Crystal	Symmetry	Case	Theory	Remark	Result
α-aluminum(III) oxide	-	(La(Al)–Zr(Al)) defect complex, charge 0, spin 1/2, about C3 symmetry, nucleus: O with 3 Al at 1.81 to 1.94 Å and 1 La at 2.15 Å, 4.06 Å from the atom with the most spin, mean of 3 alike	PBEsol on HSE06 geometries	-	isotropic ¹⁷O HFCC -2.37 MHz; anisotropic part b of the ¹⁷O hyperfine interaction (A∥ = a_iso + 2b) -0.62 MHz; C_Q(¹⁷O) 3.72 MHz; integrated spin magnetization in the atom's Voronoi volume 0.004 electrons
monoclinic zirconium(IV) oxide	-	(Ga(Zr)–N(O)) defect complex, charge +3, spin 1/2, on the O site with 3 Zr at a mean 2.09 Å, about C1 symmetry, nucleus: O with 1 Ga at 1.91 Å and 3 Zr at 2.21 to 2.29 Å, 2.72 Å from the atom with the most spin	HSE06	-	isotropic ¹⁷O HFCC -2.29 MHz; anisotropic part b of the ¹⁷O hyperfine interaction (A∥ = a_iso + 2b) -2.37 MHz; C_Q(¹⁷O) -2.17 MHz; η 0.37; integrated spin magnetization in the atom's Voronoi volume 0.013 electrons; net p-electron spin within the atom's projector augmented-wave sphere 0.010 electrons
monoclinic HfO2	P21/c	C on O's site next to Mg on Hf's site, charge -1, spin 1/2, on the O site with 3 Hf at a mean 2.08 Å, about C1 symmetry, nucleus: O with 4 Hf at 2.11 to 2.28 Å, 2.54 Å from the atom with the most spin	r²SCAN on HSE06 geometries	this charge is never the stable one; in a test radical the isotropic part was over 25% off the all-electron value	isotropic ¹⁷O HFCC -18.4 MHz; anisotropic part b of the ¹⁷O hyperfine interaction (A∥ = a_iso + 2b) -4.80 MHz
hafnium zirconate (HfZrO4)	Pc, monoclinic	(Ga(Hf)–V(O)) defect complex, polar orthorhombic phase, Hf and Zr in alternate (001) planes, charge -2, spin 1/2, on the O site with 2 Hf and 1 Zr at a mean 2.11 Å, about C1 symmetry, nucleus: O with 1 Hf at 2.02 Å and 2 Zr at 2.03 to 2.11 Å, 5.68 Å from the atom with the most spin	HSE06	-	isotropic ¹⁷O HFCC -11.9 MHz; anisotropic part b of the ¹⁷O hyperfine interaction (A∥ = a_iso + 2b) -1.37 MHz; C_Q(¹⁷O) -0.93 MHz; η 0.77; integrated spin magnetization in the atom's Voronoi volume 0.021 electrons; s contribution to the site's PAW-sphere spin magnetisation 0.001 electrons
β-gallium sesquioxide	C2/m, monoclinic	(Cl(O)–Mg(Ga)) defect complex, charge +1, spin 1/2, on the O site with 3 Ga at a mean 1.91 Å and the Ga site with 6 O at a mean 2.00 Å, about C1 symmetry, nucleus: O with 2 Ga at 1.92 to 2.09 Å and 1 Mg at 2.17 Å, with the most spin	r²SCAN on HSE06 geometries	in a test radical the isotropic part was over 25% off the all-electron value	isotropic ¹⁷O HFCC -89.9 MHz; anisotropic part b of the ¹⁷O hyperfine interaction (A∥ = a_iso + 2b) -109 MHz
α-quartz germanium(IV) oxide	-	(N(O)–N(O)) defect complex, charge -1, spin 1/2, about C1 symmetry, nucleus: O with 2 Ge at 1.73 to 1.77 Å, 2.91 Å from the atom with the most spin	r²SCAN on HSE06 geometries	this charge is never the stable one; in a test radical the isotropic part was over 25% off the all-electron value	isotropic ¹⁷O HFCC -5.71 MHz; anisotropic part b of the ¹⁷O hyperfine interaction (A∥ = a_iso + 2b) -3.25 MHz
zircon-type hafnium(IV) silicate	-	Cu(Hf) defect, charge 0, spin 3/2, about Cs symmetry, nucleus: O with 1 Si at 1.63 Å, 1 Cu at 1.98 Å and 1 Hf at 2.27 Å, 1.98 Å from the atom with the most spin	PBEsol on HSE06 geometries	a lower, rearranged state exists; the ground state is unsure	isotropic ¹⁷O HFCC -21.4 MHz; anisotropic part b of the ¹⁷O hyperfine interaction (A∥ = a_iso + 2b) -7.04 MHz; C_Q(¹⁷O) 4.80 MHz; integrated spin magnetization in the atom's Voronoi volume 0.139 electrons
rock-salt magnesium monoxide	-	(Li(Mg)–V(O)) defect complex, charge 0, spin 1/2, about C4v symmetry, nucleus: O with 6 Mg at 2.09 to 2.13 Å, 3.67 Å from the atom with the most spin, mean of 4 alike	DD-PBE0 on HSE06 geometries	-	isotropic ¹⁷O HFCC -15.4 MHz; anisotropic part b of the ¹⁷O hyperfine interaction (A∥ = a_iso + 2b) -2.86 MHz; C_Q(¹⁷O) -0.56 MHz; integrated spin magnetization in the atom's Voronoi volume 0.018 electrons
α-quartz silicon(IV) oxide	-	(N(O)–Zr(Si)) defect complex, charge +2, spin 1/2, about C1 symmetry, nucleus: O with 1 N at 1.32 Å, 1 Si at 1.74 Å and 1 Zr at 2.89 Å, 1.32 Å from the atom with the most spin	HSE06	-	isotropic ¹⁷O HFCC -33.4 MHz; anisotropic part b of the ¹⁷O hyperfine interaction (A∥ = a_iso + 2b) -52.4 MHz; C_Q(¹⁷O) -12.7 MHz; η 0.57; integrated spin magnetization in the atom's Voronoi volume 0.286 electrons; s contribution to the site's PAW-sphere spin magnetisation 0.006 electrons